Q: What does DFT-PBEsol give for a Vac_K^0 center in KLa2O6Ta in C2/m (40-atom cell)?
A: The M_tot per cell is 0.992 Bohr magnetons and the largest atomic spin magnetic moment is 0.121 Bohr magnetons.

Task: estimate the r2SCAN+SOC result for a Vac_Au^0 center (next to 1 Co, 1 Cu and 6 Sn) in Au2CoCu3Sn6 in P3m1 (36-atom cell, from the pure elements) (remark: doubtful: it includes the strain energy of another functional's geometry).
Answer: energy of formation 1.24 eV

Task: estimate the HSE06+D3(BJ)-ATM result for MoSe4V in P-6m2.
Answer: largest atomic spin magnetic moment 1.278 Bohr magnetons

Task: estimate the MS1 result for a CoRh2Sn(1 0 0) slab in I4/mmm (4.0 Å film).
Answer: density of electronic states g(E) within roughly 0.2 eV on either side of the Fermi level 0.704 states/eV per atom, spin polarization ratio near the Fermi energy -21.44 % and largest atomic spin magnetic moment 2.047 Bohr magnetons